DFT results

- cubic Cs2KCeI6 (Fm-3m): r2SCAN+U V/N 53.8 Å³/atom